First-principles data

SnGeIn4Se8 in No. 160 by GGA-PBEsol → a-axis length 8.176 Å, c lattice constant 19.76 Å, density ρ 5.586 g/cm^3, average nearest-neighbor distance 2.666 Å
MnPd5As in No. 123 by GGA-PBEsol (remark: not the ground state) → a-axis length 3.933 Å, c lattice constant 6.865 Å, density ρ 10.35 g/cm^3, average nearest-neighbor distance 2.556 Å, shortest Pd–neighbor distance in the first coordination shell 2.478 Å, distance from Pd to its farthest first-shell neighbor 3.016 Å
W4Se5Te3 in No. 156 by r2SCAN+D3(BJ) → a-axis length 3.385 Å, c lattice constant 26.95 Å, density ρ 9.396 g/cm^3, average nearest-neighbor distance 2.583 Å
Pt4Pd5 in I4/mmm, at 6 GPa by r²SCAN → a-axis length 9.881 Å, c lattice constant 2.743 Å, density ρ 16.27 g/cm^3, average nearest-neighbor distance 2.693 Å, shortest Pd–neighbor distance in the first coordination shell 2.693 Å, distance from Pd to its farthest first-shell neighbor 2.743 Å